DFT results

hexagonal NbB$_2$ (niobium diboride) (P6/mmm, no. 191), vacancy-mediated migration of Cr, on Nb's site, paired with a vacancy of Nb by RPBE on r²SCAN geometries (remark: the same calculation in r2SCAN missed its lab check) → activation energy for diffusion with a frozen-in vacancy concentration 5.13 eV
second transition state for Si–N bond cleavage by aqueous F⁻ in the SiCN cluster model SiF$_3$-N(CH$_3$)SiH$_3$, 3 further explicit waters, etchant at 1 mol/L, associative path; at this point: Si-O forms by B3LYP-D4/C-PCM → length of the Si–N bond to the leaving group 1.758 Å, absolute value of the imaginary frequency 90 cm-1, length of the partially formed Si-O bond 2.608 Å, ∠(incoming group···central atom–leaving group) 81 °
C-type yttria, Fe at the Y position (Fe$_{\mathrm{Y}}$), charge +1, spin 2, on the Y site with 6 O at a mean 2.28 Å, about Ci symmetry, nucleus: O with 1 Fe at 2.24 Å and 3 Y at 2.24 to 2.29 Å, 2.24 Å from the atom with the most spin, mean of 2 alike by DD-PBE0 on HSE06 geometries → ¹⁷O hyperfine coupling (A$_{xx}$ + A$_{yy}$ + A$_{zz}$)/3 -12.1 MHz, electron–nuclear dipolar coupling constant T for ¹⁷O (A∥ = A$_{iso}$ + 2T) -4.26 MHz, quadrupolar coupling constant χ of oxygen-17 -2.70 MHz, Voronoi spin population of the atom 0.110 electrons
aqueous cleavage of the Si-C bond of Si(OH)2F-CH2SiH3 (a cluster model of SiC or SiCO) by F⁻ with NH4⁺, 3 further explicit waters, etchant at 1 mol/L, its parts already together, associative path by r²SCAN-D4/SMD//B3LYP-D4 (remark: this method missed its lab check; the change with temperature is unreliable) → log10 of the pseudo-first-order Eyring rate constant per bond in s⁻¹ at 80 °C and 1 mol/L preassociated etchant -9.4
hydroxylated monoclinic HfO2(-111), with 2.3 terminal OH and 2.3 bridging OH per nm², band of the antisymmetric C-H stretch of CH3 bonded to C (3 modes per cell) at the reacting site after the step O-H* + AlEt3 → O-AlEt2* + C2H6, 1.3 nm² cell by PBEsol (remark: such values missed their lab check in r2SCAN+rVV10; the product may have lower forms) → intensity-weighted mean harmonic frequency 2984 cm-1
perovskite CaTiO3 with 1 Na for Ca and 1 F for O in 8 formula units, lowest arrangement found, stress-free, space group Pm by r²SCAN+rVV10 (remark: not checked against measurements) → fraction of O character at the top of the valence band 0.95, proportion of the conduction band edge derived from titanium states 0.95
FSG (SiOF) with 7 at.% F (modeled as Si$_{36}$F$_8$O$_{68}$), reaction Si-O + H2S → Si-SH + H-O of one molecule with one Si-O bond, at one 1.62 Å bond picked for a low transition state, with the attacked Si bonded to 1 F and 3 O, and the leaving O to 2 Si at an angle of 122° to the bond by PBE0-D3(BJ) on r²SCAN+rVV10 geometries (remark: the same calculation in r2SCAN+rVV10 missed its lab check on reaction energies; the glass is a bond-switching model) → reaction energy relative to the gas-phase molecule and the pristine glass (negative = exothermic) 0.61 eV
reaction H2* → 2 H* on Al/Cu-terminated θ-CuAl2(101) by harmonic transition-state theory on r²SCAN+rVV10//rev-vdW-DF2 (remark: the same calculation in rev-vdW-DF2 missed its lab check on barriers; only an estimate, as no saddle converged) → decadic logarithm of the forward rate coefficient in s⁻¹ at 200 °C 6.2, decadic logarithm of the forward rate coefficient in s⁻¹ at 300 °C 6.8, decadic logarithm of the forward rate coefficient in s⁻¹ at 400 °C 7.2, log10 of the reverse rate constant in s⁻¹ at 300 °C, per site at unit coverages 3.3, log10 γ at 300 °C, γ = reaction probability per gas-surface collision -4.7